A Cu_Ru⁰ center in RuCu3Al4 (P4/mmm, tetragonal) (32-atom cell, from the pure elements) was studied in r²SCAN, where its E_f equals 1.07 eV.
The (110) surface of HfTiNbSn (P4mm) (12.3 Å film) was studied in OFR2, where its electronic density of states near the Fermi level (within about 0.2 eV) equals 0.992 states/eV per atom.
A F_O center (5-fold site) in MgCu2O3 (Pmmn, orthorhombic) (8.33% F) was studied in r²SCAN, where its unit-cell edge length a equals 4.083 Å, its b lattice parameter equals 9.444 Å, its lattice constant c equals 3.163 Å, its doped-site bond distance d_avg, averaged over the 5 nearest neighbours equals 2.158 Å and its change in average atomic volume equals 2.040 %.
A (100)-oriented surface of NbRh2Zn (I4/mmm, tetragonal) (6.1 Å film) was studied in HSE (remark: doubtful: it includes the strain energy of another functional's geometry), where its specific surface energy equals 2.51 J/m2.
A (110) thin film of V3W6Cr2 (about 8 Å thick (on the ordered crystal's own axes), with Mo for the outermost Cr) was studied in HISS, where its work function Φ equals 4.71 eV.
Within PET-OMat-S (machine-learned potential), the (001) surface of Ba3Ag4Sn2 (C2/m) (9.3 Å film) is found to have a specific surface energy of 0.36 J/m2.
Within GGA-PBEsol, SrCaCr2O8 (I-4m2, tetragonal) is found to have an elastic stiffness c33 of 181.5 GPa, an elastic stiffness c44 of 27.73 GPa, a Poisson's ratio (Voigt–Reuss–Hill average) of 0.343, a v_L (polycrystal) of 5.429 km s⁻¹, a polycrystalline shear wave velocity of 2.653 km s⁻¹ and a Θ_D (elastic) of 364.8 K.
Within PBEsol+DMFT, Mn4Fe3CoAl4 (I4mm, tetragonal) is found to have a largest long-lived d-shell local moment in the paramagnetic state of 1.256 Bohr magnetons, a maximum instantaneous local moment of a d shell of 2.050 Bohr magnetons and a quasiparticle mass enhancement of 2.334.
Within GGA-PBEsol, Mg4AgAu5InHg (P2/m, monoclinic) is found to have an average volume per atom of 17.9 Å³ per atom.
GaBiV2O8 (P-1, triclinic) was studied in GGA-PBEsol, where its CBM effective mass equals 2.06 m₀.
Within LDA, a neutral N interstitial in ScCu4Al (F-43m) (24-atom cell, from the pure elements) (remark: doubtful: it includes the strain energy of another functional's geometry) is found to have an E_f of -0.52 eV.
Within PET-OMat-S (machine-learned potential), a (010)-oriented surface of Ga3Al3Sb2PAs3 (Cm, monoclinic) (18.4 Å film) is found to have a specific surface energy of 0.53 J/m2.
Within HISS+SOC, a (100)-oriented surface of TiPtSi2 (Pmn21, orthorhombic) (10.0 Å film) (remark: doubtful: it includes the strain energy of another functional's geometry) is found to have a specific surface energy of 1.16 J/m2.
Within HSE, SrSiBi2O8 (P-3) is found to have an average volume per atom of 14.0 Å³ per atom.
A 2D sheet of NbMoSe2Te2 (Cm, monoclinic) (2 layers) was studied in LDA, where its electronic density of states near the Fermi level (within about 0.2 eV) equals 0.721 states/eV per atom.
Co2Al3Ga (Pn-3m, cubic) was studied in SCAN (remark: doubtful: it includes the strain energy of another functional's geometry), where its formation energy referenced to the Fm-3m phases of CoAl2 and CoGa2 equals -14.09 meV atom⁻¹.
A 2D sheet of 4H-silver monoiodide (4 layers) was studied in r²SCAN+D3(BJ), where its m_h* (harmonic average over directions) equals 0.549 m₀.
Within r²SCAN, Pd substituting for Ti in anatase TiO2 (I41/amd) (10% Pd) is found to have a theoretical largest gap near E_F of 1.964 eV and a theoretical energy gap between occupied and unoccupied states of 1.964 eV. Measurements on undoped TiO2 (anatase, I41/amd) find a band gap of 3.2 eV (bulk).
A V_O⁰ center (site 3 of 4) in Gd2ZnO4 (C2/m, monoclinic) (28-atom cell, from the pure elements) was studied in HSE (remark: doubtful: it includes the strain energy of another functional's geometry), where its E_f equals 4.32 eV.
K3NaH4S4 (P1, triclinic) was studied in GW (G0W0@HSE06), where its median optical transition energy E_med equals 11.06 eV.
A (101)-oriented surface of Ba4AsP (P4/mmm, tetragonal) (13.2 Å film) was studied in HSE (remark: doubtful: it includes the strain energy of another functional's geometry), where its specific surface energy equals 0.35 J/m2.
SrCaHf2Sb4 (P2/m) was studied in PET-OMat-S (machine-learned potential), where its formation energy referenced to the R-3m phases of CaHfSb2 and SrHfSb2 equals 5.699 meV atom⁻¹.
Within r²SCAN, Hf3AuCu2Zn3 (P-62m, hexagonal) is found to have a unit-cell edge length a of 6.941 Å, a lattice constant c of 3.533 Å, a crystallographic density D_x of 11.89 g/cm^3, an average nearest-neighbor distance of 2.613 Å and a min. internuclear distance of 2.533 Å.
The (11-20) surface of IrCo2NiGa4 (R-3m) (10.3 Å film) was studied in r²SCAN, where its net magnetic moment μ equals 0.31 μB/atom.